With LDA, we obtain for Zr3TiTe12 (space group Cm) (remark: doubtful: it includes the strain energy of another functional's geometry) an enthalpy of mixing ΔH_mix from the P21/m end members ZrTe₃ and TiTe₃ of 6.571 meV/atom.